DFT results

Within r2SCAN+rVV10, CsMgNpTe3 (space group Cmcm) is found to have an electron density of states mass of 4.1 m_e, an effective density of conduction states at 300 K of 2.1e+20 per cm³, a distance to the next conduction band of its spin of 0.00 eV, a distance to the conduction bottom of the other spin of 0.42 eV, a hole mass of 0.71 m_e and a hole density of states mass of 1.5 m_e.

Within r2SCAN, Ba3Ni3Zn (space group Cmcm) is found to have a nearest neighbours (Ni–Ni) of 2.42 Å, a nearest neighbours (Ni–Zn) of 2.54 Å and a nearest neighbours (Ba–Ni) of 2.86 Å.

Within r2SCAN, TbGa3 (space group P63/mmc) is found to have a resistivity times mean free path along worst axis of 31.3 ×10⁻¹⁶ Ω m².

Within r2SCAN+rVV10, monoclinic Tl₃SeF (space group P2₁/m) is found to have a formation energy of -0.96 eV/atom.